crystal, space group, system, theory, remark, magnetic moment [Bohr magnetons per atom]
Cr4Ge2CN, #164, spins alternating (11-20) planes, r²SCAN, -, 0.00
Pt2NiZn, #47, spins ferromagnetic, r²SCAN-L, -, 0.29
PdF2-type NiF2, #205, spins tetrahedral, HSE06, -, 0.00
Fe6ZnGe, P4/mmm, -, r²SCAN+rVV10, -, 1.84
Ba3ScCo2O9, #164, -, HSE06, "doubtful: the run may have ended in a false, metastable or unconverged electronic or spin state", 0.20
W2V2Se3Te5, P3m1, -, r²SCAN+rVV10, -, 0.17
CrPt7, #139, -, N12, doubtful, 0.32
FeCo3N, #221, -1.2% uniaxial strain along [110], LDA, -, 1.43
Mn2PtAl3, #47, spins up-down-up-down, r²SCAN, doubtful: it relaxed to a cell whose proportions differ from the given one's by over 8%, 0.00
MnIr2Al4, #166, -, HSE12s, -, 0.52
Li7Mn5O12, #10, -3% biaxial strain in the (100) plane, PBEsol, -, 0.50
UIrSi, Pnma, +1.5% biaxial strain in the (001) plane, LDA+SOC, -, 0.18